[r²SCAN] TiCr4Al (F-43m): electrons per atom (filled shells, Ti 3d) = 2.9, band centre from the Fermi level (filled shells, Ti 3d) = -1.32 eV, electrons per atom (filled shells, Cr 3d) = 5.2, band centre from the Fermi level (filled shells, Cr 3d) = -1.78 eV, electrons per atom (filled shells, Al 3p) = 2.4, band centre from the Fermi level (filled shells, Al 3p) = -3.01 eV
[r²SCAN] Rh2InP (Pmmn): states at the Fermi level = 0.28 per eV per atom
[r²SCAN] TbEr(PO4)2 (I-4m2) (remark: 4f levels left out): calculated band gap = 6.82 eV
[r²SCAN] ScHfRh4Si2 (Amm2): states at Fermi level with spin-orbit coupling = 0.39 per eV per atom, cohesive energy with spin-orbit coupling = 6.07 eV/atom